| Formula | Space group | Functional | Atomic volume [Å^3/atom] |
|---|---|---|---|
| BaCuP | #187 | DFT-r2SCAN | 23.2 |